Compound  System  Functional  Remark  Result
the reaction Al(N(CH3)2)(dmap)* → Al(N(CH3)2)* + dmap* on Al/Cu-terminated θ-CuAl2(101)  dmap: 1-dimethylamino-2-propoxide  harmonic transition-state theory on rev-vdW-DF2  this method missed its lab check on barriers; DFT didn't follow the whole path  log₁₀ of the forward rate constant k_f (s⁻¹) at 200 °C -0.8; log₁₀ of the forward rate constant k_f (s⁻¹) at 300 °C 1.9; log₁₀ of the forward rate constant k_f (s⁻¹) at 400 °C 3.8; log10 of the reverse rate coefficient in s⁻¹ per surface site at 300 °C, for unit coverages of the reacting species 5.0
reaction Rh(EtCp)(cod)* + H* → Rh(cod)* + EtCpH* on Rh(211)  EtCpH: 1-ethylcyclopentadiene, cod: 1,5-cyclooctadiene  harmonic transition-state theory on optB88-vdW//rev-vdW-DF2  the same calculation in rev-vdW-DF2 missed its lab check on barriers; an adsorbate's ring lies on the surface, and has nearly left its metal; the saddle is only one stage's, and another may be higher; a lower path, on which other bonds change too, may exist; the barrier may be far too high, as the path may not begin at the reactant's lowest pose; DFT didn't follow the whole path  base-10 logarithm of the per-site forward rate constant in s⁻¹ at 200 °C and unit coverages 1.3; base-10 logarithm of the per-site forward rate constant in s⁻¹ at 300 °C and unit coverages 3.4; base-10 logarithm of the per-site forward rate constant in s⁻¹ at 400 °C and unit coverages 4.8
the reaction Ru(cyclo[CH2CHCHCHCHCH])* → Ru* + cyclo[CH2CHCHCHCHCH]* on Al/Ru-terminated RuAl(110)  -  harmonic transition-state theory on RPBE//rev-vdW-DF2  an adsorbate's ring lies on the surface, and has nearly left its metal; DFT didn't follow the whole path; further bonds break past the saddle  log₁₀ of the forward rate constant k_f (s⁻¹) at 200 °C 0.0; log₁₀ of the forward rate constant k_f (s⁻¹) at 300 °C 2.3; log₁₀ of the forward rate constant k_f (s⁻¹) at 400 °C 4.0
SiH2Br2* → SiH2Br* + Br* on the Si/Ti-terminated C54-TiSi2(131) surface (lattice parameters a < b < c)  -  harmonic transition-state theory on r2SCAN+rVV10//rev-vdW-DF2  the same calculation in rev-vdW-DF2 missed its lab check on barriers; an adsorbate has partly split; it probably has a faster way to split  log₁₀ of the forward rate constant k_f (s⁻¹) at 200 °C 12.0; log₁₀ of the forward rate constant k_f (s⁻¹) at 300 °C 12.1; log₁₀ of the forward rate constant k_f (s⁻¹) at 400 °C 12.1
reaction TaH2Cp2* → TaHCp2* + H* on N-terminated ε-TaN(10-11)  -  harmonic transition-state theory on RPBE//rev-vdW-DF2  an adsorbate's ring lies on the surface, and has nearly left its metal  log₁₀ of the forward rate constant k_f (s⁻¹) at 200 °C 11.7; log₁₀ of the forward rate constant k_f (s⁻¹) at 300 °C 12.0; log₁₀ of the forward rate constant k_f (s⁻¹) at 400 °C 12.2; log10 of the reverse rate coefficient in s⁻¹ per surface site at 300 °C, for unit coverages of the reacting species 6.3
elementary step SiH3CH3* → SiH2CH3* + H* on TaSi2(10-12) (Si termination) with N(CH3)2 pre-adsorbed at 3.9 per nm²  surface cell area 1.53 nm²  harmonic transition-state theory on rev-vdW-DF2  this method missed its lab check on clean surfaces' barriers; an adsorbed state may be short-lived; the surface itself rearranges; the layer rearranges into a higher form than its reference, and a lower one may exist; getting through the layer probably has a higher barrier  log₁₀ of the forward rate constant k_f (s⁻¹) at 200 °C 10.8; log₁₀ of the forward rate constant k_f (s⁻¹) at 300 °C 10.8; log₁₀ of the forward rate constant k_f (s⁻¹) at 400 °C 10.7
reaction Ru(hfac)2(CO)2* → Ru(hfac)(CO)2* + hfac* on Ru(0001) precovered with 15.7 Zn per nm²  1.59 nm² cell, hfac: hexafluoroacetylacetonate  harmonic transition-state theory on optB88-vdW//rev-vdW-DF2  the same calculation in rev-vdW-DF2 missed its lab check on clean surfaces' barriers; DFT didn't follow the whole path; may be too fast, as any rise to the separated fragments isn't counted  log₁₀ of the forward rate constant k_f (s⁻¹) at 200 °C 3.7; log₁₀ of the forward rate constant k_f (s⁻¹) at 300 °C 5.4; log₁₀ of the forward rate constant k_f (s⁻¹) at 400 °C 6.7; log10 of the reactive sticking coefficient at 300 °C -7.7
adsorbed CH2C(C)O → adsorbed CH2CC + adsorbed O on η2-CuAl(001) with Al/Cu termination, lattice axes labelled so that b < c < a  -  harmonic transition-state theory on r2SCAN+rVV10//rev-vdW-DF2  the same calculation in rev-vdW-DF2 missed its lab check on barriers; the surface itself rearranges  log₁₀ of the forward rate constant k_f (s⁻¹) at 200 °C -1.2; log₁₀ of the forward rate constant k_f (s⁻¹) at 300 °C 1.4; log₁₀ of the forward rate constant k_f (s⁻¹) at 400 °C 3.2; log10 of the reverse rate coefficient in s⁻¹ per surface site at 300 °C, for unit coverages of the reacting species 1.7
the reaction NH* → H* + N* on Ir(100)  -  harmonic transition-state theory on optB88-vdW//rev-vdW-DF2  the same calculation in rev-vdW-DF2 missed its lab check on barriers  log₁₀ of the forward rate constant k_f (s⁻¹) at 200 °C 2.7; log₁₀ of the forward rate constant k_f (s⁻¹) at 300 °C 4.5; log₁₀ of the forward rate constant k_f (s⁻¹) at 400 °C 5.8; log10 of the reverse rate coefficient in s⁻¹ per surface site at 300 °C, for unit coverages of the reacting species 5.6
surface reaction AlH2(N(CH3)2)(ads) → AlH2(ads) + N(CH3)2(ads) on NiAl(100) with Al termination  -  harmonic transition-state theory on RPBE//rev-vdW-DF2  -  log₁₀ of the forward rate constant k_f (s⁻¹) at 200 °C 5.1; log₁₀ of the forward rate constant k_f (s⁻¹) at 300 °C 6.6; log₁₀ of the forward rate constant k_f (s⁻¹) at 400 °C 7.6; log10 of the reverse rate coefficient in s⁻¹ per surface site at 300 °C, for unit coverages of the reacting species 4.1; log10 of the reactive sticking coefficient at 300 °C 0.0
Al(CH3)Cl* ⟶ AlCl* + CH3* on Al/Rh-terminated RhAl(110) with an Al(CH3) areal density of 5.9 per nm²  surface cell area 1.01 nm²  harmonic transition-state theory on optB88-vdW//rev-vdW-DF2  the same calculation in rev-vdW-DF2 missed its lab check on clean surfaces' barriers; the layer rearranges into a higher form than its reference, and a lower one may exist; a lower path, on which other bonds change too, may exist; only an estimate, as no saddle converged  log₁₀ of the forward rate constant k_f (s⁻¹) at 200 °C -25.3; log₁₀ of the forward rate constant k_f (s⁻¹) at 300 °C -18.6; log₁₀ of the forward rate constant k_f (s⁻¹) at 400 °C -14.0; log10 of the reverse rate coefficient in s⁻¹ per surface site at 300 °C, for unit coverages of the reacting species -7.4
the reaction SiH3Cl* → SiH2Cl* + H* on Si-terminated PtSi(011) (axes b < a < c) precovered with 3.8 CH3 per nm²  1.58 nm² cell  harmonic transition-state theory on optB88-vdW//rev-vdW-DF2  the same calculation in rev-vdW-DF2 missed its lab check on clean surfaces' barriers  log₁₀ of the forward rate constant k_f (s⁻¹) at 200 °C 8.9; log₁₀ of the forward rate constant k_f (s⁻¹) at 300 °C 9.3; log₁₀ of the forward rate constant k_f (s⁻¹) at 400 °C 9.6; log10 of the reverse rate coefficient in s⁻¹ per surface site at 300 °C, for unit coverages of the reacting species -0.2
the reaction NiCl2* + Si(CH3)3* → NiCl* + SiCl(CH3)3* on Ni(111)  -  harmonic transition-state theory on optB88-vdW//rev-vdW-DF2  the same calculation in rev-vdW-DF2 missed its lab check on barriers; only an estimate, as no saddle converged  base-10 logarithm of the per-site forward rate constant in s⁻¹ at 200 °C and unit coverages -4.3; base-10 logarithm of the per-site forward rate constant in s⁻¹ at 300 °C and unit coverages -1.5; base-10 logarithm of the per-site forward rate constant in s⁻¹ at 400 °C and unit coverages 0.5; log10 of the reverse rate coefficient in s⁻¹ per surface site at 300 °C, for unit coverages of the reacting species 5.1
surface reaction CHCHCCHCH2CHC(ads) + O(ads) → CCHCH2CHCCHC(ads) + OH(ads) on Pt(111)  -  harmonic transition-state theory on r2SCAN+rVV10//rev-vdW-DF2  the same calculation in rev-vdW-DF2 missed its lab check on barriers  base-10 logarithm of the per-site forward rate constant in s⁻¹ at 200 °C and unit coverages -3.7; base-10 logarithm of the per-site forward rate constant in s⁻¹ at 300 °C and unit coverages -0.7; base-10 logarithm of the per-site forward rate constant in s⁻¹ at 400 °C and unit coverages 1.4; log10 of the reverse rate coefficient in s⁻¹ per surface site at 300 °C, for unit coverages of the reacting species 0.9
Al(CH3)3I* + MoO2I* → Al(CH3)2I* + MoO2(CH3)I* on Mo(111)  -  harmonic transition-state theory on optB88-vdW//rev-vdW-DF2  the same calculation in rev-vdW-DF2 missed its lab check on barriers; a pose with a barely broken bond is lower; the path may rise further; only an estimate, as no saddle converged  base-10 logarithm of the per-site forward rate constant in s⁻¹ at 200 °C and unit coverages 1.4; base-10 logarithm of the per-site forward rate constant in s⁻¹ at 300 °C and unit coverages 3.4; base-10 logarithm of the per-site forward rate constant in s⁻¹ at 400 °C and unit coverages 4.8
the reaction N(CH3)2* → CH3N* + CH3* on Al-terminated D023-ZrAl3(110)  -  harmonic transition-state theory on RPBE//rev-vdW-DF2  -  log₁₀ of the forward rate constant k_f (s⁻¹) at 200 °C -7.4; log₁₀ of the forward rate constant k_f (s⁻¹) at 300 °C -3.6; log₁₀ of the forward rate constant k_f (s⁻¹) at 400 °C -0.9; log10 of the reverse rate coefficient in s⁻¹ per surface site at 300 °C, for unit coverages of the reacting species -6.5
reaction Hf(MeCp)2(NH3)* → Hf(MeCp)2* + NH3* on Hf/N-terminated HfN(100)  -  harmonic transition-state theory on RPBE//rev-vdW-DF2  no saddle, as the path falls straight to the products  log₁₀ of the forward rate constant k_f (s⁻¹) at 200 °C 12.9; log₁₀ of the forward rate constant k_f (s⁻¹) at 300 °C 12.9; log₁₀ of the forward rate constant k_f (s⁻¹) at 400 °C 13.0; log10 of the reverse rate coefficient in s⁻¹ per surface site at 300 °C, for unit coverages of the reacting species -1.2
splitting of chemisorbed Al(CH2CHCH2)Cl into adsorbed Al(CH2CHCH2) and a chlorine adatom on Al-terminated Ni2Al3(10-11)  -  harmonic transition-state theory on optB88-vdW//rev-vdW-DF2  the same calculation in rev-vdW-DF2 missed its lab check on barriers  log₁₀ of the forward rate constant k_f (s⁻¹) at 200 °C 10.2; log₁₀ of the forward rate constant k_f (s⁻¹) at 300 °C 10.7; log₁₀ of the forward rate constant k_f (s⁻¹) at 400 °C 10.9; log10 of the reverse rate coefficient in s⁻¹ per surface site at 300 °C, for unit coverages of the reacting species 10.2
reaction Sc(N(CH3)2)2* → Sc(CH3NCH2)(N(CH3)2)* + H* on Sc/Si-terminated ScSi(010) (axes c < a < b)  -  harmonic transition-state theory on rev-vdW-DF2  this method missed its lab check on barriers; the barrier may be too low, as DFT didn't follow the whole path  log₁₀ of the forward rate constant k_f (s⁻¹) at 200 °C 8.7; log₁₀ of the forward rate constant k_f (s⁻¹) at 300 °C 9.4; log₁₀ of the forward rate constant k_f (s⁻¹) at 400 °C 10.0; log10 of the reverse rate coefficient in s⁻¹ per surface site at 300 °C, for unit coverages of the reacting species 3.7
reaction SiH3CH3* → CH3* + SiH3* on Si-terminated tetragonal MoSi2(112) precovered with 8.1 Cl per nm²  surface cell area 1.24 nm²  harmonic transition-state theory on RPBE//rev-vdW-DF2  the surface itself rearranges; the layer has a lower arrangement that the search missed; the layer rearranges into a higher form than its reference, and a lower one may exist; may include a further rebuilding of the surface; the reactant is unbound in this method, so this means little  log₁₀ of the forward rate constant k_f (s⁻¹) at 200 °C -25.3; log₁₀ of the forward rate constant k_f (s⁻¹) at 300 °C -18.9; log₁₀ of the forward rate constant k_f (s⁻¹) at 400 °C -14.5
decomposition of adsorbed SiHN(C(CH3)(NCH3))(CH3) to adsorbed N,N'-dimethylacetamidinate and adsorbed SiH over Co(0001)  Me-amd: N,N'-dimethylacetamidinate  harmonic transition-state theory on r2SCAN+rVV10//rev-vdW-DF2  the same calculation in rev-vdW-DF2 missed its lab check on barriers  log₁₀ of the forward rate constant k_f (s⁻¹) at 200 °C 10.3; log₁₀ of the forward rate constant k_f (s⁻¹) at 300 °C 10.8; log₁₀ of the forward rate constant k_f (s⁻¹) at 400 °C 11.1; log10 of the reverse rate coefficient in s⁻¹ per surface site at 300 °C, for unit coverages of the reacting species 9.9
reaction SiI2OCH(CH2N(CH3)2)(CH3)* → dmap* + SiI2* on Ni/Si-terminated NiSi(010) (axes b < a < c)  dmap: 1-dimethylamino-2-propoxide  harmonic transition-state theory on rev-vdW-DF2  this method missed its lab check on barriers; the surface itself rearranges  log₁₀ of the forward rate constant k_f (s⁻¹) at 200 °C 8.2; log₁₀ of the forward rate constant k_f (s⁻¹) at 300 °C 9.0; log₁₀ of the forward rate constant k_f (s⁻¹) at 400 °C 9.6; log10 of the reverse rate coefficient in s⁻¹ per surface site at 300 °C, for unit coverages of the reacting species 4.2